Calculated properties

We ran DD-PBE0 on HSE06 geometries on F in an interstitial position in bixbyite In2O3 in #206 (charge 0, spin 1/2, about C1 symmetry, nucleus: In with 6 O at 2.10 to 2.23 Å, 2.11 Å from the atom with the most spin) and found that its quadrupole coupling eQVzz/h of ¹¹⁵In is 144 MHz and its net spin on the atom (in its Voronoi cell) is -0.005 electrons. We ran DD-PBE0 on HSE06 geometries on a Ga–vacancy defect pair (Ga_Zn–V_In) in monoclinic ZnGaInO4 in #10 (Ga and Zn ordered in rows, charge -1, spin 1/2, on the In site with 6 O at a mean 2.19 Å, about Cs symmetry, nucleus: In with 6 O at 2.11 to 2.29 Å, 3.97 Å from the atom with the most spin, mean of 2 alike) and found that its quadrupole coupling eQVzz/h of ¹¹⁵In is -136 MHz and its net spin on the atom (in its Voronoi cell) is 0.000 electrons.